## rhombohedral Al₄CoRh₂Ir in R-3m, (11-20)-oriented surface, 8.3-Å-thick slab
r²SCAN results
DOS within ~0.2 eV of E_F: 0.523 states/eV per atom

## ZnBi2F8 in C2/m
HISS results
calculated band gap E_g: 6.88 eV

## hexagonal Ni₃Mn₂Si in P6₃/mmc, tin-for-silicon substitution, 1 of 6 replaced
r²SCAN results
cell parameter a: 4.800 Å
lattice parameter c: 7.400 Å
mean distance between the dopant and its 6 nearest neighbours: 2.478 Å
volumetric strain based on volume per atom: 2.513 %

## rhombohedral PrKO₂ in R-3m
HSE06 results
magnetic moment per atom: 0.50 μB/atom